DFT results

| Formula | Space group | Case | Method | Result |
|---|---|---|---|---|
| Ru4Ir intermetallic | R-3m, no. 166 | Cu substituting for Ir (CuIr), 1 in 7 | r2SCAN | cell length a 2.679 Å; cell length c 32.89 Å; mean distance between the dopant and its 12 nearest neighbours 2.701 Å; relative change in mean atomic volume -0.389 % |
| Ti5Ga11 intermetallic | P4mm, no. 99 | Cd substituting for Ga (CdGa) (site 7 of 7), 4.55% Cd | r2SCAN | cell length a 3.883 Å; cell length c 16.54 Å; mean distance between the dopant and its 12 nearest neighbours 2.876 Å; relative change in mean atomic volume 1.239 % |
| Ta2V3Ni intermetallic | R-3m, no. 166 | - | PBEsol | cell length a 4.865 Å; cell length c 12.37 Å |
| C40 CrSi2 | P6222, no. 180 | Ag substituting for Si (AgSi), 1 in 18 | r2SCAN | cell length a 4.427 Å; cell length c 6.299 Å; mean distance between the dopant and its 10 nearest neighbours 2.571 Å; relative change in mean atomic volume 2.545 % |
| K2Pd2CoS4 (potassium palladium cobalt sulfide) | Fmmm, no. 69 | - | r2SCAN | cell length a 6.257 Å; unit-cell parameter b 9.994 Å; cell length c 13.18 Å; ρ_calc 3.855 g/cm^3; average nearest-neighbour interatomic distance 2.507 Å; smallest interatomic separation 2.214 Å |
| Sb2SSeTe | P1 | - | r2SCAN+D3(BJ) | cell length a 4.063 Å; unit-cell parameter b 10.34 Å; cell length c 10.68 Å |
| Ta2NbNi3Al6 intermetallic | Cm, no. 8 | - | r2SCAN | cell length a 10.17 Å; unit-cell parameter b 2.872 Å; cell length c 12.69 Å |
| RuTlOCl4 | C2/m, no. 12 | - | r2SCAN+rVV10 | cell length a 11.90 Å; unit-cell parameter b 3.659 Å; cell length c 7.074 Å; ρ_calc 5.250 g/cm^3; average nearest-neighbour interatomic distance 2.301 Å; conventional unit cell angle β 108.0 ° |
| HfTa2MoC4 (hafnium tantalum molybdenum carbide) | I-4m2, no. 119 | Sn substituting for Ta (SnTa) (site 1 of 2), 10% Sn | r2SCAN | cell length a 4.495 Å; cell length c 8.983 Å; mean distance between the dopant and its 6 nearest neighbours 2.284 Å; relative change in mean atomic volume 1.130 % |
| ordered MoSi1.5Ge0.5 | Amm2, no. 38 | - | r2SCAN | cell length a 4.573 Å; unit-cell parameter b 4.574 Å; cell length c 7.913 Å; ρ_calc 6.998 g/cm^3; average nearest-neighbour interatomic distance 2.599 Å; smallest interatomic separation 2.572 Å |
| Mo2C | P-31m | Co substituting for Mo, 1 in 18 | r2SCAN | cell length a 5.190 Å; cell length c 4.733 Å; mean distance between the dopant and its 3 nearest neighbours 1.957 Å; relative change in mean atomic volume -1.255 % |
| Mg2Pd3Sn3 | P63/mcm | Li substituting for Mg, 1 in 8 | r2SCAN | cell length a 7.925 Å; cell length c 5.726 Å; mean distance between the dopant and its 14 nearest neighbours 2.994 Å; relative change in mean atomic volume -0.874 % |
| Y4SbAsSe2 | P2/m, no. 10 | - | r2SCAN | cell length a 7.192 Å; unit-cell parameter b 4.168 Å; cell length c 7.256 Å |
| Nb4GaC3 | P63/mmc | P substituting for C (site 1 of 2), 4.17% P | r2SCAN | cell length a 3.171 Å; cell length c 23.98 Å; mean distance between the dopant and its 6 nearest neighbours 2.413 Å; relative change in mean atomic volume 1.328 % |
| Rb3AlF6 (rubidium aluminum fluoride) | I4/m, no. 87 | - | PBEsol | cell length a 6.196 Å; cell length c 8.979 Å |
| MnRh5Se8 | I-4m2 | - | PBEsol | cell length a 7.233 Å; cell length c 10.27 Å |
| Ru4IrCo5 intermetallic | P3m1, no. 156 | - | PBEsol | cell length a 2.629 Å; cell length c 20.32 Å |
| Ti2Sn2S5Se3 | Cm, no. 8 | P substituting for S (PS) (site 3 of 4), 1 in 10 | r2SCAN | cell length a 12.59 Å; unit-cell parameter b 7.520 Å; cell length c 7.056 Å; mean distance between the dopant and its 3 nearest neighbours 2.558 Å; relative change in mean atomic volume 0.187 % |
| GaBNP | - | In substituting for Ga (InGa) in a sheet, 1 in 8 | r2SCAN | cell length a 3.257 Å; unit-cell parameter b 5.677 Å; vertical distance between the top and bottom atoms 3.369 Å; mean distance between the dopant and its 2 nearest neighbours 2.067 Å; areal strain based on area per atom 1.372 % |
| Nb6FeRh intermetallic | Pm-3, no. 200 | Pt substituting for Rh (PtRh), 1 in 4 | r2SCAN | cell length a 5.107 Å; mean distance between the dopant and its 12 nearest neighbours 2.873 Å; relative change in mean atomic volume 0.241 % |
| SnGeO4 | Pmmm | Bi substituting for Ge (site 1 of 2), 1 in 8 | r2SCAN | cell length a 3.085 Å; unit-cell parameter b 6.578 Å; cell length c 6.566 Å; mean distance between the dopant and its 6 nearest neighbours 2.175 Å; relative change in mean atomic volume 3.173 % |
| In2Al2As3Sb | P3m1, no. 156 | Bi substituting for Sb (BiSb), 1 in 4 | r2SCAN | cell length a 4.252 Å; cell length c 13.99 Å; mean distance between the dopant and its 4 nearest neighbours 2.730 Å; relative change in mean atomic volume 0.556 % |
| CsRbAg2ZrTe4 | P2 | P substituting for Te (site 1 of 2), 1 in 16 | HSE06 | cell length a 6.612 Å; unit-cell parameter b 6.589 Å; cell length c 8.226 Å; mean distance between the dopant and its 3 nearest neighbours 2.516 Å; relative change in mean atomic volume -1.161 % |
| Nb2Cr3Si | P63/mmc | Al substituting for Si, 1 in 6 | r2SCAN | cell length a 4.833 Å; cell length c 8.159 Å; mean distance between the dopant and its 6 nearest neighbours 2.519 Å; relative change in mean atomic volume 0.506 % |